When Al<sub>4</sub>CrFe<sub>7</sub> (P-3m1) is calculated with r²SCAN, the average Bader volume per Cr atom is 11.6 Å^3, the average Bader volume per Fe atom is 14.8 Å^3 and the average Bader volume per Al atom is 8.0 Å^3. When I<sub>7</sub>PoTa<sub>3</sub> (P3m1) is calculated with r²SCAN+rVV10 shifted to the HSE06 gap, the index of refraction at 589 nm for light polarized perpendicular to the c-axis is 3.15 and the c-axis refractive index at 589 nm is 3.28. When O<sub>3</sub>SnSr (P2<sub>1</sub>/c) is calculated with r²SCAN, the occupation n_5s per Sn atom is 0.7, the occupied Sn 5s band center relative to the valence band maximum is -5.85 eV, the occupation n_5p per Sn atom is 0.9, the occupied Sn 5p band center relative to the valence band maximum is -3.15 eV, the occupation n_2p per O atom is 5.1 and the occupied O 2p band center relative to the valence band maximum is -1.53 eV. When Ag<sub>5</sub>O<sub>4</sub>PTe (P4/nmm) is calculated with r²SCAN shifted to the HSE06 gap, the static refractive index n(0) is 2.50, the high-frequency dielectric constant is 6.25, the refractive index at 589 nm is 2.77, the optical birefringence (λ → ∞) is 0.118, the birefringence at 589 nm is 0.186 and the photon energy at which the direct absorption coefficient reaches 1 μm⁻¹ is 1.78 eV. When AcF<sub>6</sub>Y (P4<sub>2</sub>/m) is calculated with r²SCAN, the volume per atom is 15.2 Å3/atom. We ran r²SCAN on Ba<sub>5</sub>In<sub>9</sub> (Cmcm) and found that its Ba 5d contribution to N(E<sub>F</sub>) in states per eV per Ba atom is 0.27, its In 5s contribution to N(E<sub>F</sub>) in states per eV per In atom is 0.021 and its In 5p contribution to N(E<sub>F</sub>) in states per eV per In atom is 0.23. We ran r²SCAN+rVV10 on Br<sub>2</sub>ILi<sub>3</sub> (Imm2) and found that its electron density-of-states effective mass is 0.39 m_e, its conduction band effective density of states N<sub>c</sub> at room temperature is 6.2e+18 per cm³, its energy distance from the lowest conduction band to the next is 1.23 eV, its hole effective mass is 1.2 m_e, its hole density-of-states effective mass is 3.1 m_e and its effective density of states in the valence band at room temperature is 1.4e+20 per cm³. When Rb3CdF6 (P21/c) is calculated with r²SCAN, the magnetic moment on the cadmium atom is 0.20 μ_B.